DFT results

Task: estimate the HSEsol result for monoclinic Sr2SiSe4 [P2_1/c].
Answer: formation energy -1.52 eV per atom

Task: estimate the r2SCAN+rVV10 result for BaAg2Te2 [P-3m1].
Answer: volume 30.8 Å³ per atom